r2SCAN+rVV10 predicts that MnTa₂S₆ (C2/m) has a mean on-site force constant Φii of Mn of 184 N/m, a mean on-site force constant Φii of Ta of 280 N/m and a mean on-site force constant Φii of S of 165 N/m. r2SCAN+rVV10 gives ZnIn₂Se₂S₂ (C2) (temperature: 600 K) a phononic part of the thermal conductivity for heat flow along the crystallographic a axis of 3.0 W/(m K), a lattice thermal conductivity along [010] of 2.8 W/(m K) and a LTC along the c-axis of 2.7 W/(m K). DFT (r2SCAN) gives Sr5V3O12Cl (P63/m) a mean on-site force constant Φii of Sr of 103 N/m, a mean on-site force constant Φii of V of 836 N/m, a mean on-site force constant Φii of O of 232 N/m and a mean on-site force constant Φii of Cl of 49 N/m. r2SCAN and r2SCAN+rVV10 gives AlPSe2S2 (P222) an index of refraction for a-polarized light of 2.067, an index of refraction for b-polarized light of 2.132 and a nc of 2.005. r2SCAN+rVV10 and r2SCAN gives ZnGa2Te2Se2 (P1) (remark: signs depend on the cell's orientation) a piezoelectric modulus d21 of -0.3 pC/N, a piezoelectric modulus d22 of 0.5 pC/N, a piezoelectric modulus d23 of 0.0 pC/N, a piezoelectric modulus d24 of -0.9 pC/N, a piezoelectric modulus d25 of -1.3 pC/N and a piezoelectric modulus d26 of 0.6 pC/N. PBEsol+U gives Ba₃IrO₆ (C2/m) a highest infrared-active longitudinal optical mode frequency of 656 cm-1. DFT (r2SCAN) gives Sr₇H₁₂Br₂ (P6̄) an elastic constant C11 of 71.8 GPa, an elastic constant C12 of 20.3 GPa, an elastic constant C13 of 21.7 GPa, an elastic constant C33 of 81.3 GPa and an elastic constant C44 of 30.8 GPa. DFT (r2SCAN) predicts that Ru2CrGe (Fm-3m) (at 300 K) has a frequency below which phonons contribute 50% of κL in 100 nm grains of 159 cm-1 and a frequency below which phonons contribute 90% of κL in 100 nm grains of 219 cm-1.